Simulation summary

r2SCAN with HSE06 band edges predicts that vanadium substituting for lanthanum in rhombohedral lanthanum oxyfluoride [R-3m, rhombohedral] has a transition level ε(-/0) measured from the VBM of 4.32 eV, a transition level ε(-/0) measured down from the CBM of 1.53 eV, a transition level ε(2-/-) measured from the VBM of 4.82 eV, a transition level ε(2-/-) measured down from the CBM of 1.03 eV, a transition level ε(3-/2-) measured from the VBM of 5.40 eV and a transition level ε(3-/2-) measured down from the CBM of 0.46 eV.
DFT-r2SCAN gives the (001) surface of LaCuNb2O7Br [P4/mmm] (ending in half a plane of CuBr over O, from the bulk band edges) an ionization potential of 6.76 eV.
r2SCAN+rVV10 predicts that silver triflate [R-3, rhombohedral] has a vertical distance between the top and bottom atoms of a layer of 8.49 Å, a monolayer strain on release from the crystal of 0.2 %, a repeat distance per layer in the bulk of 10.85 Å and a nearest atom-pair distance across the interlayer gap of 2.93 Å.
DFT-r2SCAN predicts that the (101) surface of θ-CuAl2 [I4/mcm] (ending in Al over Cu) has a direction-averaged surface stress (tensile positive) of 1.2 N/m.
DFT-r2SCAN predicts that Mg/Zn site exchange in MgS4Zn3 [Pm, monoclinic] (charge: 0) has an antisite pair formation energy (nearby sites) of -0.07 eV.
DFT-r2SCAN predicts that Al8Fe4Hf(101) [I4/mmm, tetragonal] (outermost layer Al, subsurface HfFe2Al2) has a work function of 4.24 eV.
r2SCAN with HSE06 band edges gives nitrogen substituting for oxygen (N_O) in scandium tellurate [P42/mnm, tetragonal] (Wyckoff site 8j, x = 0.31, y = 0.31, z = 0.35, optimal growth conditions for forming the defect) an E_form at the VBM (q = +1) of 3.69 eV, an E_form at the VBM (q = 0) of 4.50 eV and an E_form at the VBM (q = -1) of 6.66 eV.
DFT-r2SCAN gives a neutral aluminum-site vacancy (V_Al) in chromium titanium aluminum carbide [P63/mmc, hexagonal] (Al-rich conditions) a formation energy of the unrelaxed defect of 2.85 eV and a net moment change of 0.7 Bohr magnetons.